Calculated properties

formula	symmetry	functional	remark	ΔH_mix relative to TiPd3 (Pm-3m) and TiCu3 (Pm-3m) [meV atom⁻¹]
Ti2CuPd5	I4/mmm	WC	doubtful: it includes the strain energy of another functional's geometry	4.285